amorphous B0.58Ge0.18Si0.18Zn0.06Ox by r2SCAN+rVV10 (remark: a learned potential made the glass; the cells have voids) → cv (harmonic, 100 K) 0.286 J g⁻¹ K⁻¹, cv (harmonic, 150 K) 0.411 J g⁻¹ K⁻¹, cv (harmonic, 200 K) 0.518 J g⁻¹ K⁻¹, cv (harmonic, 250 K) 0.611 J g⁻¹ K⁻¹, cv (harmonic, 300 K) 0.692 J g⁻¹ K⁻¹, cv (harmonic, 400 K) 0.820 J g⁻¹ K⁻¹
amorphous Sb44Se56 by r2SCAN+rVV10 (remark: a learned potential made the glass) → cv (harmonic, 500 K) 0.252 J g⁻¹ K⁻¹, cv (harmonic, 600 K) 0.253 J g⁻¹ K⁻¹